Calculated properties

According to r²SCAN, Ni2Pd2PtAg (P4/mmm) has a cell volume per atom of 14.0 A^3/atom. At the r²SCAN level, Ag₃Sn₆As (P2/m) shows a cell volume per atom of 28.1 A^3/atom. According to r²SCAN, Ta₆Co₆Si (Cm) has a cell volume per atom of 13.6 A^3/atom. At the r²SCAN level, CuAlSn₂ (P1̄) shows a cell volume per atom of 24.8 A^3/atom. According to r²SCAN, TaGe₉ (Pmma) has a cell volume per atom of 20.8 A^3/atom. At the r2SCAN+rVV10 level, TiNb₂O₇ (C2/c) (treated as non-magnetic) shows a cell volume per atom of 11.4 A^3/atom. At the r2SCAN+rVV10 level, La₄NiSb₅ (Cmcm) shows a cell volume per atom of 31.5 A^3/atom. According to r2SCAN+rVV10, YBiIrSe5 (Pmc21) has a cell volume per atom of 22.6 A^3/atom.